When an O atom (bonded to 2 Ga and 1 Zn at 1.86 to 2.12 Å) in amorphous gallium-zinc oxide (2:1 Ga:Zn) (defect-free, quenched sample 7) is calculated with LAK on r2SCAN geometries (remark: such values missed their lab check; a learned potential made the glass), the ¹⁷O quadrupole coupling C_Q (eQV_zz/h) is 4.12 MHz.

We ran LAK on r2SCAN geometries on an O atom (bonded to 4 In; 3.69 Å from the defect) at interstitial H (charge -1; as a hydroxyl; nearest metals Zn at 2.6 Å, In at 2.7 Å, In at 3.0 Å, In at 3.1 Å and In at 3.1 Å) in amorphous mixed oxide of indium, gallium and zinc in the atomic proportions 2:1:1 (remark: such values missed their lab check; a learned potential made the glass; metals trap two of the electrons, and in HSE06 such forms are almost never as stable as charge +1; includes a lasting rearrangement of the glass) and found that its ¹⁷O quadrupole coupling C_Q (eQV_zz/h) is -2.45 MHz.

We ran DFT-r2SCAN on an O atom (bonded to 3 Ga; 2.82 Å from the defect) at an O vacancy holding one H (charge +1; as H on metal; the missing O was bonded to 1 In and 2 Ga; nearest metals Ga at 2.0 Å, In at 2.1 Å, Ga at 2.2 Å, Ga at 3.1 Å and In at 3.6 Å) in amorphous mixed oxide of indium, gallium and zinc in the atomic proportions 1:4:1 (remark: such values missed their lab check; a learned potential made the glass) and found that its ¹⁷O quadrupole coupling C_Q (eQV_zz/h) is 4.56 MHz and its ηQ is 0.40.

When an O atom (bonded to 1 Ga and 2 Zn; 3.79 Å from the defect) at an O vacancy with one H 2.8 Å away (charge -1; as H on metal; the missing O was bonded to 1 Ga and 2 Zn; the metals nearest to the vacant site are Zn at 1.5 Å, Ga at 1.6 Å, Zn at 1.9 Å, Zn at 3.2 Å and Zn at 3.5 Å) in amorphous gallium-zinc oxide (1:5 Ga:Zn) is calculated with DFT-r2SCAN (remark: such values missed their lab check; a learned potential made the glass; metals trap two of the electrons, and in HSE06 such forms are almost never as stable as charge +1), the ¹⁷O quadrupole coupling C_Q (eQV_zz/h) is 5.56 MHz and the ηQ is 0.49.

When an O atom (bonded to 1 In and 2 Ga at 1.88 to 2.08 Å) in amorphous indium-gallium oxide (1:2 In:Ga) (defect-free, quenched sample 3) is calculated with LAK on r2SCAN geometries (remark: such values missed their lab check; a learned potential made the glass), the ¹⁷O quadrupole coupling C_Q (eQV_zz/h) is 4.44 MHz.

We ran HSE06 on r2SCAN geometries on an O atom (bonded to 4 In; 3.63 Å from the defect) at an O vacancy (charge 0; the missing O was bonded to 3 In and 1 Zn; nearest metals In at 1.9 Å, Zn at 1.9 Å, In at 2.1 Å, In at 3.2 Å and Zn at 3.5 Å) in amorphous mixed oxide of indium, gallium and zinc in the atomic proportions 3:2:1 (remark: such values missed their lab check; a learned potential made the glass; it may ionize in a larger cell) and found that its ¹⁷O quadrupole coupling C_Q (eQV_zz/h) is 2.54 MHz.

When an O atom (bonded to 3 In and 1 Zn; 2.22 Å from the defect) at interstitial H (charge -1; as a hydroxyl; nearest metals Zn at 2.2 Å, In at 2.3 Å, In at 2.4 Å, In at 2.6 Å and Zn at 2.7 Å) in amorphous indium-zinc oxide (2:1 In:Zn) is calculated with DFT-r2SCAN (remark: such values missed their lab check; a learned potential made the glass; it may ionize in a larger cell; metals trap two of the electrons, and in HSE06 such forms are almost never as stable as charge +1; includes a lasting rearrangement of the glass), the ¹⁷O quadrupole coupling C_Q (eQV_zz/h) is 4.07 MHz and the ηQ is 0.58.

We ran r2SCAN with semicore states on an O atom (bonded to 3 In at 2.06 to 2.12 Å) in amorphous mixed oxide of indium, gallium and zinc in the atomic proportions 5:1:6 (defect-free, quenched sample 7) (remark: such values missed their lab check; a learned potential made the glass) and found that its ¹⁷O quadrupole coupling C_Q (eQV_zz/h) is 5.04 MHz.

We ran HSE06 on r2SCAN geometries on an O atom (bonded to 3 Ga; 2.46 Å from the defect) at an O vacancy (charge 0; the missing O was bonded to 3 Ga; nearest metals Ga at 1.9 Å, Ga at 2.2 Å, Ga at 2.4 Å, Ga at 2.6 Å and Ga at 3.9 Å) in amorphous indium-gallium oxide (1:5 In:Ga) (remark: such values missed their lab check; a learned potential made the glass) and found that its ¹⁷O quadrupole coupling C_Q (eQV_zz/h) is 4.92 MHz.

When an O atom (bonded to 2 Ga and 1 Zn; 2.85 Å from the defect) at an O vacancy (charge 0; the missing O was bonded to 2 Ga and 1 Zn; nearest metals Ga at 1.4 Å, Ga at 1.6 Å, Zn at 2.3 Å, Ga at 2.8 Å and Ga at 3.2 Å) in amorphous gallium-zinc oxide (5:1 Ga:Zn) is calculated with DFT-r2SCAN (remark: such values missed their lab check; a learned potential made the glass), the ¹⁷O quadrupole coupling C_Q (eQV_zz/h) is 5.39 MHz and the ηQ is 0.69.

We ran LAK on r2SCAN geometries on an O atom (neighbours Zn at 1.95 Å (which has 4 O), Zn at 1.98 Å (4 O), Zn at 2.01 Å (4 O), Zn at 2.02 Å (3 O); 3.26 Å from the defect) at an O vacancy (charge 0; the missing O was bonded to 4 Zn; nearest metals Zn at 1.5 Å, Zn at 1.6 Å, Zn at 1.9 Å, Zn at 2.2 Å and Zn at 3.1 Å) in amorphous Ga-Zn oxide (Ga:Zn = 1:2) (remark: such values missed their lab check; a learned potential made the glass) and found that its ¹⁷O quadrupole coupling C_Q (eQV_zz/h) is 3.23 MHz and its ηQ is 0.86.

We ran HSE06 on r2SCAN geometries on an O atom (bonded to 2 In and 1 Ga; 3.62 Å from the defect) at interstitial H (charge +1; as a hydroxyl; nearest metals In at 2.7 Å, In at 2.7 Å, In at 2.8 Å, Ga at 3.1 Å and In at 3.5 Å) in amorphous indium-gallium oxide (3:1 In:Ga) (remark: such values missed their lab check; a learned potential made the glass) and found that its ¹⁷O quadrupole coupling C_Q (eQV_zz/h) is 4.83 MHz.

We ran DFT-r2SCAN on an O atom (bonded to 3 In and 1 Ga; 3.21 Å from the defect) at an O vacancy holding one H (charge +1; as H on metal; the missing O was bonded to 3 Ga; nearest metals Ga at 1.7 Å, Ga at 2.0 Å, Ga at 2.3 Å, Ga at 3.3 Å and In at 3.5 Å) in amorphous indium-gallium oxide (1:1 In:Ga) (remark: such values missed their lab check; a learned potential made the glass) and found that its ¹⁷O quadrupole coupling C_Q (eQV_zz/h) is -2.05 MHz and its ηQ is 0.79.

We ran HSE06 on r2SCAN geometries on an O atom (bonded to 3 Ga; 2.71 Å from the defect) (the higher in coupling of 2 such) at interstitial H (charge -1; as H on metal; nearest metals Ga at 1.6 Å, Ga at 2.3 Å, Ga at 3.0 Å, Ga at 3.1 Å and Ga at 3.2 Å) in Ga2O3 in the amorphous state (remark: such values missed their lab check; a learned potential made the glass; usually not the lowest form at this charge) and found that its ¹⁷O quadrupole coupling C_Q (eQV_zz/h) is 6.86 MHz.

When an O atom (bonded to 2 In and 1 Zn; to 3 In and 1 Zn without the defect; 3.22 Å from the defect) at an O vacancy (charge 0; the missing O was bonded to 2 In and 2 Zn; nearest metals In at 1.5 Å, In at 2.0 Å, Zn at 2.5 Å, Zn at 2.9 Å and Zn at 3.0 Å) in amorphous In-Zn oxide (In:Zn = 1:3) is calculated with DFT-r2SCAN (remark: such values missed their lab check; a learned potential made the glass; includes a lasting rearrangement of the glass), the ¹⁷O quadrupole coupling C_Q (eQV_zz/h) is 3.69 MHz and the ηQ is 0.61.

We ran HSE06 on r2SCAN geometries on an O atom (bonded to 2 In, 1 Ga and 1 Zn; to 1 In, 1 Ga and 1 Zn without the defect; 3.96 Å from the defect) at interstitial H (charge +1; as a hydroxyl; nearest metals Ga at 2.3 Å, Ga at 2.6 Å, In at 2.7 Å, Zn at 3.2 Å and In at 3.2 Å) in amorphous In-Ga-Zn oxide (In:Ga:Zn = 4:1:1) (remark: such values missed their lab check; a learned potential made the glass) and found that its ¹⁷O quadrupole coupling C_Q (eQV_zz/h) is 3.81 MHz.